Simulation summary

## fluorite HfO$_2$
GW (G0W0 from LDA) results
theoretical band gap: 5.6 eV
expt.: HfO2 (phase not stated): band gap 5.8 eV (approximate)

## BaPbTi$_2$O$_6$ (P4/mmm), on the lattice of SrPbTi2O6
HSE03 results
theoretical band gap: 2.4 eV

## Mg$_3$H$_4$Se$_5$ (P$\bar{3}$m1), at 6 GPa
r2SCAN+D3(BJ) results
theoretical band gap: 2.6 eV

## rutile TiO$_2$ (P4$_2$/mnm)
DFT-LDA results
theoretical band gap: 1.9 eV
expt.: band gap 3.0 eV (rutile, direct)

## Ba3HfTi2O9 (P-3m1)
HSE06 hybrid DFT results
theoretical band gap: 3.6 eV

## PbAl2HfO6 (P4/mmm), at 4 GPa
HSE06@PBE results
theoretical band gap: 3.5 eV

## Pb$_2$LaNbO$_6$ (Pmm2)
DFT (PBE) results
theoretical band gap: 1.8 eV

## K$_3$W$_4$O$_{12}$ (Im$\bar{3}$m), -1% uniaxial strain along [001]
DFT (PBEsol) results
theoretical band gap: 0.0 eV

## TaW$_4$GeSi$_9$ (I4mm), -0.5% biaxial strain in the (001) plane
DFT (PBE) results
theoretical band gap: 0.0 eV

## ordered CdS$_{0.125}$Se$_{0.875}$ (Pm)
HSE06@PBE results
theoretical band gap: 1.6 eV

## ordered AlP$_{0.5}$As$_{0.5}$ (P3m1)
HSE06+D3(BJ) results
theoretical band gap: 2.4 eV

## WMo$_2$N$_3$ (P$\bar{3}$m1), +1.6% biaxial strain in the (0001) plane, other dimensions held
DFT (PBEsol) results
theoretical band gap: 0.0 eV